Calculated properties

Li2Ga2TeSe3 [C2], (11-1) surface / r2SCAN / specific surface energy 0.41 J m⁻²
TiPd5Si [P4/mmm], (112) surface / r2SCAN / Ead (intact H2O, r2SCAN) -0.94 eV
antiperovskite AlCSc3, (110) face / r2SCAN / specific surface energy 1.86 J m⁻²
BeO [P42/mnm] / r2SCAN / density 2.91 g/cm^3 / formation energy ΔEcp relative to the most competing phases 15 meV atom⁻¹ / cohesive energy per atom 6.26 eV/atom; vs expt.: density = 2.69 g/cm³ (beta, tetragonal); BeO (P63mc): cohesive energy = 281 kcal/mol, or 6.093 eV per atom